DFT results

Q: What does r²SCAN on r²SCAN+rVV10 geometries give for an N atom (bonded to 2 C and Si) of intact adsorbed SiMe2(NMe2)2 on bare InP(110) surface (0.68 nm⁻² coverage)?
A: The N Bader charge (ground state) is -1.58 e, the N Bader charge (core-hole state, incl. hole charge) is -1.34 e and the extra electrons in the adsorbate's Bader volumes with the core hole relative to the ground state (overestimate of charge transfer) is 0.11.

Q: What does DFT-r2SCAN give for Be on Al's site next to Ga on Al's site in wurtzite AlN (P63mc) (charge -1, atom: N with 1 Be at 1.82 Å, 2 Al at 1.86 Å and 1 Ga at 1.93 Å, 1.8 Å from the defect)?
A: The net Bader charge on N in the ground state is -2.19 e and the shift in the QTAIM atomic charge of N from its value in the defect-free crystal is 0.22 e.

Q: What does r²SCAN on r²SCAN+rVV10 geometries give for an N atom (in C6H18N3Sn; bonded to 2 C and Sn) of reacted Sn(NMe2)4 (split into C6H18N3Sn (on Ni and Si) and C2H6N (on Si)) on bare (010) surface of NiSi (space group Pnma, b < a and b < c) (0.44 nm⁻² coverage) (remark: the thin slab distorts; the surface is metastable, as it has a lower form; other products may be lower; a charge-transfer final state, so the main line may lie higher)?
A: The N Bader charge (core-hole state, incl. hole charge) is -1.19 e and the extra electrons in the adsorbate's Bader volumes with the core hole relative to the ground state (overestimate of charge transfer) is 0.57.

Task: estimate the r²SCAN on r²SCAN+rVV10 geometries result for a surface N atom (bonded to 5 Ti, and to Si of the adsorbate; 0.3 Å above the adsorbate-free surface's top heavy atom) beside intact adsorbed Si(OEt)4 on bare TiN(100) surface (0.86 nm⁻² coverage) (remark: the hole is probably overscreened in this small cell).
Answer: N Bader charge (core-hole state, incl. hole charge) -1.60 e

Q: What does r²SCAN on r²SCAN+rVV10 geometries give for a surface N atom (bonded to 3 Si; 0.4 Å below the adsorbate-free surface's top heavy atom; N-Si 1.68 to 1.78 Å) beside reacted SF6 (split into F2S (on N) and 4 × F (on Si)) on bare β-Si3N4(0001) (coverage 0.67 per nm²) (remark: the surface is metastable, as it has a lower form; other products may be lower)?
A: The N Bader charge (ground state) is -2.23 e and the N Bader charge (core-hole state, incl. hole charge) is -1.69 e.

Q: What does DFT-r2SCAN give for the C_N-Al_B complex in hexagonal boron nitride (defect charge +1, lattice constants taken from experiment)?
A: The N Bader charge averaged over 2 atoms located 1.9 Å from the center of the defect is -2.17 e, the B Bader charge averaged over 2 atoms located 2.2 Å from the center of the defect is 2.14 e, the B Bader charge averaged over 2 atoms located 2.7 Å from the center of the defect is 2.23 e, the q_Bader(N) for one atom 2.8 Å from the defect center (lower of 2 distinct values at this distance) is -2.32 e, the mean net Bader charge of 2 nitrogen atoms located 2.8 Å from the center of the defect (algebraically higher of 2 site types there) is -2.21 e and the B Bader charge averaged over 2 atoms located 3.0 Å from the center of the defect is 2.21 e.

Task: estimate the r²SCAN on r²SCAN+rVV10 geometries result for an N atom (bonded to H, C and N, and to Ta of the surface) of intact adsorbed benzotriazole on adsorbate-free cubic-phase TaN(100) with structural distortion (0.65 nm⁻² coverage) (remark: the thin slab distorts; the surface is metastable, as it has a lower form).
Answer: N Bader charge (ground state) -0.89 e, N Bader charge (core-hole state, incl. hole charge) -0.98 e and extra electrons in the adsorbate's Bader volumes with the core hole relative to the ground state (overestimate of charge transfer) 0.61

Q: What does r²SCAN on r²SCAN+rVV10 geometries give for an N atom (in C7H12HfNO; bonded to 2 C and Hf, and to La of the surface) of the adsorbed product of the step O-Hf(C5H5)(NMe2)2* + H2O → O-Hf(C5H5)(NMe2)(OH)* + HNMe2 (earlier: HfCp(NMe2)3 binds at O-H and loses NMe2 as HNMe2) on hydroxylated h-La2O3(0001) with 10.0 OH nm⁻² (0.83 nm⁻² coverage) (remark: one of several forms of this termination; the surface is metastable, as it has a lower form; the product may have lower forms)?
A: The N Bader charge (ground state) is -1.27 e.